Compound; Space group; Method; Interband ε2 (0.5 eV); Interband ε2 (0.75 eV); Interband ε2 (1 eV); Interband ε2 (1.25 eV); Interband ε2 (1.5 eV); Interband ε2 (2 eV)
Y8IrIn2; C2/m; r²SCAN; 50; 45; 36; 28; 23; 17